DFT results

Mn$_2$ZrSi$_2$ (I4/mmm, no. 139), double counting: fixed, kelvin: 600; PBEsol+DMFT at 600 K with a fixed double counting; magnetic-ion contribution to the states at the poorer edge of the DMFT gap (0 if there is no gap or a wide band sets it): 0.0 %
Co$_2$LiO$_4$ spinel, j: 0.65, double counting: following, kelvin: 600; PBEsol+DMFT at 600 K with J = 0.65 eV; magnetic-ion contribution to the states at the poorer edge of the DMFT gap (0 if there is no gap or a wide band sets it): 0.0 %
TaCoBa$_2$O$_6$ (I4/mmm, no. 139), double counting: following, kelvin: 600; PBEsol+DMFT at 600 K; magnetic-ion contribution to the states at the poorer edge of the DMFT gap (0 if there is no gap or a wide band sets it): 40 %
cubic SRO, j: 0.3, double counting: following, kelvin: 600; PBEsol+DMFT at 600 K with J = 0.3 eV; magnetic-ion contribution to the states at the poorer edge of the DMFT gap (0 if there is no gap or a wide band sets it): 0.0 %